{"formula": "gas-phase reaction W(OtBu)6 → W(OH)(OtBu)5 + Me2C=CH2", "xc": "ωB97M-V//PBE0-D3(BJ)", "remark": "not checked against measurements", "reaction enthalpy at 298 K [kJ mol⁻¹]": 61.2, "Gibbs free energy of reaction at 298 K and 1 bar [kJ mol⁻¹]": 0.0, "Gibbs free energy of reaction at 500 K and 1 bar [kJ mol⁻¹]": -41, "Gibbs free energy of reaction at 700 K and 1 bar [kJ mol⁻¹]": -83}